DFT results

Compound  Space group  System  Functional  Remark  Result
non-defect O atom near the interface of a-InGa₃Zn₂O₈ with an a-HfO₂ overlayer  -  6.3 Å into the amorphous InGa3Zn2O8 from interface 2, total charge +1, reaction: O-H → H on another O, sought towards the channel's middle  HISS  one path at one site in one model; the start is hardly a minimum; the reactants have a lower arrangement; not checked against measurements  forward activation energy 0.03 eV
amorphous indium gallium zinc oxide with an atomic ratio of In:Ga:Zn = 2:2:1  -  In atom (bonded to 5 O at 2.12 to 2.18 Å), pristine, quenched model 1  LAK on r2SCAN geometries  such values missed their lab check, which had only other elements; a learned potential made the glass  nuclear quadrupole interaction constant C_Q(¹¹⁵In) 292 MHz
clean α-Al₂O₃(0001) surface  -  ordered monolayer of the thiol C2H6S (R-SH → RS* + H*, R = ethyl, H* on a surface anion), Γ = 2.56 molecules nm⁻², 1/cell  optB88-vdW on rev-vdW-DF2 geometries  this kind of calculation missed its lab check; such changes were mostly too negative  work function change upon coating (vacuum level shift, no band bending) 1.28 eV
ZnInGaO4  R3m  interstitial W  DD-RSH-CAM  the guest may have taken a host atom's site; this charge state isn't settled  nearest-neighbour W–O distance, charge state +6 1.78 Å; nearest-neighbour W–O distance, charge state +5 1.80 Å; nearest-neighbour W–O distance, charge state +4 1.92 Å
GaMe3 adsorbed on hydroxylated monoclinic ZrO2(-111), with 4.5 bridging OH per nm²  -  coverage 0.75 per nm², intact  RPA@PBEsol//r2SCAN+rVV10  not checked against measurements; a bond of the surface opens  energy of adsorption, negative when adsorption is favorable -1.14 eV
bis(N,N'-diisopropylacetamidinato)manganese adsorbed on α-cristobalite SiO2(101) with 4.9 single silanols per nm²  -  coverage 0.61 per nm², reacted: MnC16H36N4 (with H2 from the surface, on O), 2 Mn-N bonds opened  RPBE-D3//r2SCAN+rVV10  the same calculation in r2SCAN+rVV10 missed its lab check; other products may be lower  energy change on reactive adsorption of the gas-phase molecule (negative if exothermic) -3.19 eV
scission of CH₃CH₂CH₂CH₂* into CH₃CH₂CH₂CH* and H* on γ-TiAl(110) terminated by Al  -  -  RPBE//rev-vdW-DF2  not checked against measurements  reaction energy for separately adsorbed reactants and products -0.10 eV
dissociation of Al(acac)* into Al* and acac* on Mo(321)  -  acac: acetylacetonate  r2SCAN+rVV10//rev-vdW-DF2  the same calculation in rev-vdW-DF2 missed its lab check; the saddle has no imaginary mode on a rigid slab; DFT didn't follow the whole path  forward barrier Ea,fwd, referenced to the adsorbed reactant 0.92 eV
a-HfSiO₄  -  one He atom, transition state for passage through the bottleneck of one cell (ring of 4 Hf, 2 Si and 6 O), centred 2 Å from the nearest atom of the undeformed glass, tightest contact He to O at 2.29 Å  r2SCAN+rVV10  a learned potential made the glass  QTAIM charge of He -0.02 e; Δr_max of the host atoms 0.29 Å; energy cost of deforming the glass 0.08 eV
clean C54-TiSi₂(001)  -  surface Ti atom (bonded to 7 Si, and to N of the adsorbate; level with the adsorbate-free surface's top heavy atom) beside intact adsorbed N2O, surface coverage 0.64 nm⁻²  PBEsol ΔSCF on r2SCAN+rVV10 geometries  its lab check passed, but had no case like this; the thin slab distorts; the surface is metastable, as it has a lower form; its calibration, in a metal, may not carry over; at best metastable, as a reacted form is lower  Ti 2p3/2 BE (vs. EF, one-point calibration to experiment) 453.87 eV
amorphous indium gallium zinc oxide with an atomic ratio of In:Ga:Zn = 5:1:3  -  O atom (neighbours Ga at 1.83 Å (which has 3 O), In at 2.13 Å (5 O), In at 2.31 Å (5 O); 2.75 Å from the defect) at an O vacancy (charge +1; the missing O was bonded to 1 Ga and 2 Zn; nearest metals Ga at 1.8 Å, Zn at 2.0 Å, Zn at 2.2 Å, In at 2.9 Å and Ga at 3.4 Å)  HSE06 on r2SCAN geometries  not checked against measurements; a learned potential made the glass; this form is never the stable one in HSE06  ¹⁷O a_iso -28.4 MHz; smallest-magnitude principal value of the ¹⁷O hyperfine tensor -17.2 MHz; intermediate-magnitude principal value of the ¹⁷O hyperfine tensor -17.9 MHz; largest-magnitude principal value of the ¹⁷O hyperfine tensor -50.2 MHz
gas-phase reaction BF(OH)2 → BF(OH) + OH  -  -  a collision-limit estimate on PBE0-D3(BJ)  not checked against measurements  log10 of an upper bound on the high-pressure rate constant in s⁻¹ at 200 °C -47.9; log10 of an upper bound on the high-pressure rate constant in s⁻¹ at 300 °C -36.3; log10 of an upper bound on the high-pressure rate constant in s⁻¹ at 400 °C -28.2